Calculated properties

| formula | symmetry | case | functional | remark | result |
|---|---|---|---|---|---|
| NiSi | - | (001) film, about 11 Å thick | PBEsol | - | DOS within ~0.2 eV of EF 0.377 states/eV per atom |
| VO2 | - | thin (001)-oriented layer, about 7 Å thick, with Mn for the outermost V | LDA | - | DOS within ~0.2 eV of EF 0.305 states/eV per atom; spin polarization P close to the Fermi level 58.07 %; largest local spin magnetic moment μ_spin 3.481 Bohr magnetons |
| TiNbRu2 | Fm-3m | - | r2SCAN | - | DOS within ~0.2 eV of EF 0.972 states/eV per atom; average Fermi velocity 3.159 10⁵ m/s |
| ThCr2Si2-type BaFe2As2 | - | (101) slab, 11.4 Å film | PBE | doubtful | DOS within ~0.2 eV of EF 1.224 states/eV per atom |
| monoclinic AgIn | C2/m, No. 12 | (100) slab, 9.6 Å film | optB88-vdW | - | DOS within ~0.2 eV of EF 0.397 states/eV per atom |
| MnCo2Si | - | thin (110)-oriented layer, about 8 Å thick | r2SCAN | - | DOS within ~0.2 eV of EF 0.467 states/eV per atom; spin polarization P close to the Fermi level 27.76 %; largest local spin magnetic moment μ_spin 3.594 Bohr magnetons |
| hexagonal MoN | P63/mmc, No. 194 | (10-10) slab, 9.8 Å film | PBE | - | DOS within ~0.2 eV of EF 0.502 states/eV per atom |
| hcp Cu | - | (10-11) slab, 7.9 Å film | LDA | - | DOS within ~0.2 eV of EF 0.343 states/eV per atom |
| AuCu3-type YSn3 | Pm-3m | - | r2SCAN | doubtful | DOS within ~0.2 eV of EF 0.467 states/eV per atom |
| TiAl4 | - | thin (100)-oriented layer, about 11 Å thick ({210} on the underlying cubic axes), with Ga for the outermost Al | AM05 | - | DOS within ~0.2 eV of EF 0.567 states/eV per atom |
| CoNiSi2 | P21 | (001) surface, 13.3 Å film | PW91 | - | DOS within ~0.2 eV of EF 0.472 states/eV per atom |
| rhombohedral RuCuAl4 | R-3m, No. 166 | (11-20) slab, 4.1 Å film | r2SCAN | - | DOS within ~0.2 eV of EF 0.693 states/eV per atom |
| fcc Ru | - | (111) slab, 8.8 Å film | PBE | - | DOS within ~0.2 eV of EF 1.710 states/eV per atom |
| MnFeP2 | Pmn21 | (010) surface, 10.4 Å film | PBEsol | - | DOS within ~0.2 eV of EF 0.813 states/eV per atom; spin polarization P close to the Fermi level -25.48 %; largest local spin magnetic moment μ_spin 1.802 Bohr magnetons |
| NaBi | P4/mmm | - | PBE | - | DOS within ~0.2 eV of EF 0.416 states/eV per atom; average Fermi velocity 9.549 10⁵ m/s |
| orthorhombic CuAl4 | Immm, No. 71 | (010) slab, 7.7 Å film | PBE | doubtful | DOS within ~0.2 eV of EF 0.392 states/eV per atom |
| AlCu | - | thin (11-20)-oriented layer, about 8 Å thick ({110} on the underlying cubic axes) | PBE | doubtful | DOS within ~0.2 eV of EF 0.480 states/eV per atom |
| monoclinic NiBi2 | C2/m, No. 12 | (001) slab, 16.4 Å film | LDA | - | DOS within ~0.2 eV of EF 0.548 states/eV per atom |
| cubic Ta | Im-3m, No. 229 | (110) slab, 13.9 Å film | r2SCAN | - | DOS within ~0.2 eV of EF 1.189 states/eV per atom |
| PtPdGe2 | Pmc21 | (010) surface, 6.3 Å film | WC | - | DOS within ~0.2 eV of EF 0.525 states/eV per atom |
| L11 NiCu | - | (11-20) slab, 3.7 Å film | PBEsol | - | DOS within ~0.2 eV of EF 1.062 states/eV per atom; spin polarization P close to the Fermi level -50.58 % |
| tetragonal SnSi2CGe2 | I-4m2, No. 119 | (100) slab, 5.5 Å film | PBE | doubtful | DOS within ~0.2 eV of EF 0.500 states/eV per atom |
| cubic BeCoNiGe | F-43m, No. 216 | (110) slab, 3.9 Å film | PBE | - | DOS within ~0.2 eV of EF 0.591 states/eV per atom; largest local spin magnetic moment μ_spin 0.002 Bohr magnetons |
| SrSi2 | - | thin (11-20)-oriented layer, about 10 Å thick | PBEsol | doubtful | DOS within ~0.2 eV of EF 0.263 states/eV per atom |
| orthorhombic Ta2WCN2 | Amm2, No. 38 | (010) slab, 17.5 Å film | PBEsol | - | DOS within ~0.2 eV of EF 0.263 states/eV per atom |
| rock salt TaC | Fm-3m, No. 225 | (001) slab, 13.3 Å film | r2SCAN | - | DOS within ~0.2 eV of EF 0.261 states/eV per atom |
| Cu3Ti-type Cu3Sn | - | (100) slab, 8.5 Å film | PBE | - | DOS within ~0.2 eV of EF 0.271 states/eV per atom |
| rock salt NdO | - | (001) slab, 5.0 Å film | PBEsol | - | DOS within ~0.2 eV of EF 6.349 states/eV per atom; spin polarization P close to the Fermi level 97.31 %; largest local spin magnetic moment μ_spin 3.487 Bohr magnetons |
| tetragonal NbFeZn2 | P4/mmm, No. 123 | (110) slab, 7.7 Å film | PBEsol | - | DOS within ~0.2 eV of EF 0.654 states/eV per atom; spin polarization P close to the Fermi level -20.31 %; largest local spin magnetic moment μ_spin 2.552 Bohr magnetons |
| trigonal Be2YTaSi2 | P-3m1, No. 164 | - | PBEsol | - | DOS within ~0.2 eV of EF 0.185 states/eV per atom |
| orthorhombic TaNb2WO8 | Cmm2, No. 35 | (010) slab, 3.5 Å film | PBE | doubtful | DOS within ~0.2 eV of EF 0.398 states/eV per atom |
| As | Cmce | sheet, 5 layers | rev-vdW-DF2 | - | DOS within ~0.2 eV of EF 0.057 states/eV per atom |